Computed values

- ZrNbMo in I4mm: DFT (r2SCAN) average atomic basin volume of zirconium from Bader analysis 16.2 Å³, average atomic basin volume of niobium from Bader analysis 18.7 Å³, average atomic basin volume of molybdenum from Bader analysis 21.0 Å³
- CMgScZr2 in #123: DFT (r2SCAN) average volume per atom 19.4 Å^3/atom
- NaCaPt2P2 in Pmc21: DFT (r2SCAN) volume-normalised absorption cross-section of a small spherical particle in water over 400–700 nm 9.2 μm²/μm³, volume-normalised absorption cross-section of a small spherical particle in water over 700–1350 nm 3.2 μm²/μm³
- hcp Gd in P63/mmc: DFT (r2SCAN) magnetic moment on the gadolinium atom 7.59 μB [experiment: ordered moment = 6.44 μB (single crystal, for Gd, local 4f moment by spin density integration, below saturation at unstated measurement temperature, excludes conduction electron polarization, polarized neutron diffraction)]
- Nb2Ir2SnGe in Pm: DFT (r2SCAN) formation energy relative to the convex hull 16 meV/atom, cohesive energy 6.38 eV atom⁻¹, density 11.16 g/cm3, SOC-corrected formation energy -0.669 eV atom⁻¹
- BaCeCs2O4 in #10: DFT (r2SCAN) average atomic basin volume of cesium from Bader analysis 32.3 Å³, average atomic basin volume of barium from Bader analysis 24.4 Å³, average atomic basin volume of cerium from Bader analysis 16.9 Å³, average atomic basin volume of oxygen from Bader analysis 16.5 Å³
- La3NZn in #127: r²SCAN+rVV10 V_zz(Zn) -0.76 ×10²¹ V/m², EFG asymmetry (Zn) 0.64, abs(C_Q) for Zn 2.24 MHz, maximum zinc nuclear quadrupole resonance (NQR) frequency 0.628 MHz, V_zz(N) 0.33 ×10²¹ V/m², EFG asymmetry (N) 0.00
- AuScZr in #63: DFT (r2SCAN) DOS at the Fermi level (SOC included) 0.84 per eV per atom
- Al3AsSe3 in #8: r²SCAN+rVV10 elastic stiffness constant C46 6.2 GPa
- Na5O4Tl in #61: DFT (r2SCAN) formation energy -1.34 eV atom⁻¹
- double perovskite Ba2GdO6Ru: DFT (r2SCAN) average volume per atom 14.8 Å^3/atom
- C3Mo4Nb2Zn3 in #15: DFT (r2SCAN) worst-axis resistivity scaling figure of merit ρ_0 × λ 32.6 ×10⁻¹⁶ Ω m²
- Ag3AuBa2Bi4 in #115: r²SCAN+rVV10 density 9.43 g/cm3
- AsCeO3 in #11: r²SCAN+U number of electrons in occupied 4p states per As atom 1.7, barycentre of the filled part of the As 4p band referenced to the valence band edge E_v -5.35 eV, number of electrons in occupied 2p states per O atom 4.9, barycentre of the filled part of the O 2p band referenced to the valence band edge E_v -4.22 eV
- AsSe2SnY4 in #10: r²SCAN+rVV10 imaginary part of the interband dielectric function at 0.5 eV 5.2, imaginary part of the interband dielectric function at 0.75 eV 4.8, imaginary part of the interband dielectric function at 1 eV 3.9, imaginary part of the interband dielectric function at 1.25 eV 6.6, imaginary part of the interband dielectric function at 1.5 eV 8.6, imaginary part of the interband dielectric function at 2 eV 7.8
- CuPdRhTi in #216: DFT (r2SCAN) number of electrons in occupied 3d states per Ti atom 2.7, band center ε_3d − E_F of occupied Ti states -2.88 eV, number of electrons in occupied 4d states per Rh atom 8.4, band center ε_4d − E_F of occupied Rh states -3.00 eV, number of electrons in occupied 4d states per Pd atom 9.2, band center ε_4d − E_F of occupied Pd states -4.14 eV
- Cs3FHI in #11: r²SCAN+rVV10 CBM effective mass 1.20 m₀
- MgCu4Sb in F-43m: DFT (r2SCAN) average atomic basin volume of magnesium from Bader analysis 6.0 Å³, average atomic basin volume of copper from Bader analysis 14.3 Å³, average atomic basin volume of antimony from Bader analysis 24.6 Å³
- Y2InGa9 in P4/mmm: DFT (r2SCAN) spectral width of the hyperbolic regime 0.00 eV, average interband dielectric loss factor ε″ over the 800–2500 nm band 90
- zirconium diselenide in #11: r²SCAN shifted to the HSE06 gap long-wavelength limit of the optical refractive index n_∞ 3.29, ε_∞ 10.8, RI at 589 nm 4.29, Δn (long-wavelength limit) 0.342, optical birefringence at 589 nm 0.929, optical absorption edge at 1 μm⁻¹ (direct transitions only) 1.64 eV
- dichromium nitride in #13: DFT (r2SCAN) bulk elastic modulus 151 GPa [experiment: Cr2N (P-31m): bulk modulus = 275 GPa]
- MoNbTiV in #216: r²SCAN+SOC orbital magnetic moment of niobium with spins along [1 −1 1] -0.006 μB, orbital magnetic moment of vanadium with spins along [1 −1 1] -0.034 μB, orbital magnetic moment of niobium with spins along [110] -0.005 μB, orbital magnetic moment of vanadium with spins along [110] -0.038 μB
- La2PSb in #166: r²SCAN+rVV10 band center ε_5p − E_F of occupied Sb states -1.46 eV, number of electrons in occupied 3p states per P atom 4.0, band center ε_3p − E_F of occupied P states -1.92 eV
- C16H15N in #4: r²SCAN+rVV10 effective electron mass at 10° to the ab-plane normal 1.3 m₀, m_e* along b 3.1 m₀, electron effective mass m_e* at 10° from a 6.3 m₀
- CuGaAlO4 in P4122: r²SCAN+U abs(C_Q) for Ga 11.5 MHz, maximum gallium nuclear quadrupole resonance (NQR) frequency 6.41 MHz, V_zz(Al) 2.17 ×10²¹ V/m², EFG asymmetry (Al) 0.14, abs(C_Q) for Al 7.70 MHz, maximum aluminum nuclear quadrupole resonance (NQR) frequency 2.30 MHz
- AlZn4 in #87: DFT (r2SCAN) imaginary part of the interband dielectric function at 0.5 eV 126, imaginary part of the interband dielectric function at 0.75 eV 30, imaginary part of the interband dielectric function at 1 eV 12, imaginary part of the interband dielectric function at 1.25 eV 6.5, imaginary part of the interband dielectric function at 1.5 eV 4.1, imaginary part of the interband dielectric function at 2 eV 2.7
- TiVIrAl in F-43m: DFT (r2SCAN) average spin moment per V atom including induced moments 2.99 μB
- InRh4Zr3 in #51: DFT (r2SCAN) CIELAB lightness L* 71, a* value 0.00, CIELAB b* -4, chroma (C*_ab) 4
- Cl8HgMg3 in #166: r²SCAN+rVV10 average Bader charge of Mg 1.74 e, average Bader charge of Hg 0.94 e, average Bader charge of Cl -0.77 e
- Ni2Rh6Ru3 in #2: DFT (r2SCAN) net magnetic moment μ 0.00 Bohr magnetons per atom
- In2La6NiRh in #2: DFT (r2SCAN) average atomic basin volume of lanthanum from Bader analysis 27.9 Å³, average atomic basin volume of nickel from Bader analysis 23.7 Å³, average atomic basin volume of rhodium from Bader analysis 28.4 Å³, average atomic basin volume of indium from Bader analysis 51.7 Å³
- C4CuSc3 in #71: DFT (r2SCAN) elastic stiffness constant C11 273 GPa, elastic stiffness constant C12 103 GPa, elastic stiffness constant C13 107 GPa, elastic stiffness constant C22 364 GPa, elastic stiffness constant C23 51.2 GPa, elastic stiffness constant C33 313 GPa